Calculated properties

| formula | system | method | remark | C<sub>Q</sub>(⁷⁵As) [MHz] | ∫(ρ↑ − ρ↓) dV over the atom's Voronoi cell [electrons] |
|---|---|---|---|---|---|
| diamond cubic Si | zinc–arsenic defect pair (Zn<sub>Si</sub>–As<sub>Si</sub>), charge +1, spin 1, about C3v symmetry, nucleus: As with 3 Si at 2.39 Å and 1 Zn at 2.44 Å, part of the defect, 2.44 Å from the atom with the most spin | PBEsol on HSE06 geometries | the ground state is unsure; probably depends on the cell's size | -94.6 | 0.012 |